First-principles data

Within DFT-HSE06, O_i point defect near the interface of a-Al₂O₃ on a-InGaZnO₄ (z = 2.3 Å into a-InGaZnO₄ (z = 0 at interface 1), nearest bonded atoms 2 O at q = +2, 2 Ga and 1 Zn at q = -2) (remark: one site in one model; a metastable level; the glass itself may hold the carrier; the defect moves or rebonds away from this site; this method missed its lab check; includes rebonding) is found to have a vertical defect level above the valence band edge of amorphous InGaZnO₄, charge state +1 to 0 of 2.82 eV, a relaxation energy after the vertical transition from charge +1 to 0 of 2.05 eV and a ΔQ between the relaxed geometries of charge states +1 and 0 of 17.4 amu^½ Å.